First-principles data

Q: What does r²SCAN+rVV10 give for R3m Sb2TeSe2(0001) on R-3m NaErS2(0001)?
A: The dipole potential step across the interface is 0.78 eV.